{"formula": "Cmc21 BaMgF4(010) on Fm-3m PbTe(110)", "xc": "r²SCAN+rVV10", "work of separation W_sep [J m⁻²]": 0.342, "shortest interatomic distance across the interface [angstrom]": 2.80, "interface dipole Δ [eV]": 0.402}
{"formula": "Fm-3m Ir(110) on P-6m2 NbN(10-10)", "xc": "r²SCAN+rVV10", "work of separation W_sep [J m⁻²]": 3.26, "shortest interatomic distance across the interface [angstrom]": 2.01, "ΔΦ (film relative to the substrate) [eV]": -0.390}
{"formula": "Fm-3m LiF(100) on Pm-3m LaAlO3(100), lattice match 3", "xc": "r²SCAN+rVV10", "work of separation W_sep [J m⁻²]": 1.42, "shortest interatomic distance across the interface [angstrom]": 1.92, "interface dipole Δ [eV]": -1.09}
{"formula": "MoSe2 on PtSSe", "xc": "r²SCAN+rVV10 with HSE06 band edges", "remark": "this method failed a lab check: barrier for holes", "Ev(bottom layer) - Ev(top layer) [eV]": -0.354}
{"formula": "Pt3Ir on amorphous HfO2", "xc": "r²SCAN", "remark": "a learned potential made the glass", "vacuum work function of the separated metal slab [eV]": 5.30, "W_sep (unrelaxed) [J m⁻²]": 1.53}
{"formula": "Pt/a-HfSiO4", "xc": "r²SCAN", "remark": "a learned potential made the glass; this method failed a lab check: effective work function on HfO₂", "EWF [eV]": 5.32}
{"formula": "AlRu/a-HfO2", "xc": "r²SCAN", "remark": "a learned potential made the glass; this method failed a lab check: effective work function on HfO₂", "EWF [eV]": 3.80}
{"formula": "Mg2ZnSeS2", "sg": "Cmc21, #36", "xc": "HSE06 with spin-orbit coupling where it matters, over all directions", "conduction-band effective mass [m0]": 0.23}